Calculated properties

WMo3SSe7, sheet, -2% biaxial strain in its plane; r2SCAN (remark: doubtful); electron affinity: 3.85 eV
GeBi2Te4, sheet; HSE06@PBE; electron affinity: 4.06 eV
PtSSe, ultrathin sheet; rSCAN (remark: doubtful); electron affinity: 4.98 eV
MoW2Te2SSe3, ultrathin sheet, in-plane ε_xx = ε_yy = -1.5%; HSE06@PBE (remark: doubtful); electron affinity: 3.11 eV
In6Se5S, ultrathin sheet, in-plane ε_xx = ε_yy = +2.4%; revPBE (remark: doubtful); electron affinity: 4.80 eV
Ge4NH4Cl, ultrathin sheet; HSE06@PBE (remark: doubtful); electron affinity: 2.98 eV
SnO, sheet, +1.5% uniaxial strain along a shortest lattice vector; LDA; electron affinity: 2.74 eV
Mo2SeTe3, ultrathin sheet, uniaxially strained in-plane by +1%, normal to a shortest lattice vector; HSE06 (remark: doubtful); electron affinity: 3.45 eV
ZrS2, sheet; HSE06; electron affinity: 5.03 eV
SnGeTe2, sheet; HSE06@PBE; electron affinity: 3.59 eV
antimony(III) sulfide, ultrathin sheet, uniaxially strained by -1.6% along a shortest lattice vector; BLYP; electron affinity: 4.84 eV
Ga2In2Se3Te, ultrathin sheet; PBEsol (remark: doubtful); electron affinity: 4.14 eV
MoSeTe, ultrathin sheet; r2SCAN (remark: doubtful); electron affinity: 4.40 eV
tin monotelluride, ultrathin sheet, uniaxially strained in-plane by +1.5%, normal to a shortest lattice vector; RPBE (remark: doubtful: the k-points may have missed a band edge, or a crossing of bands); electron affinity: 3.23 eV
dibismuth tritelluride, ultrathin sheet; LAK; electron affinity: 4.39 eV
RhTaS4, ultrathin sheet; PBEsol; electron affinity: 5.46 eV